When the neutral Zn self-interstitial in Zn8SeTe7 (Cm) (vs. pure elements, 32 atoms/cell) is calculated with r2SCAN+SOC (remark: doubtful: it includes the strain energy of another functional's geometry), the formation energy E_f is 2.15 eV.

We ran hybrid DFT (HSE06) on Mg2ZnN2 (I4/mmm) and found that its theoretical energy band gap is 1.36 eV.

When the (001) surface plane of Ti4C2O (C2/m) (film 13.9 angstroms in thickness) is calculated with r2SCAN+D3(BJ), the E_surf is 2.74 J m-2.

We ran HISS on the (100) surface plane of TiNbGe (P4/nmm) (film 10.8 angstroms in thickness) and found that its theoretical energy band gap is 0.00 eV.

We ran HISS+SOC on the (101) surface of La2Ni2O5 (P42/m) (8.3 Å film) and found that its theoretical smallest valence-to-conduction band gap at the same k-point is 3.510 eV.

When the (11-20) surface plane of Cd3S2Te (P3m1) (film 10.7 angstroms in thickness) is calculated with vdW-DF-cx, the theoretical energy band gap is 1.26 eV.

When Nb substituting for Ti in Ti2CoPd (P4/mmm) (1 in 16) is calculated with DFT (r2SCAN), the a-axis lattice constant is 2.895 angstrom, the cell length c is 6.894 angstrom, the ⟨dNN⟩ (dopant site, 12-fold coordination) is 2.772 angstrom and the change in cell volume per atom is 0.086 %.

We ran WC on Zn at the Au position (14-fold site) in Mg4Au3As (R-3m) (1 out of 12) and found that its N(E) within ~0.4 eV of EF is 0.271 states/eV per atom.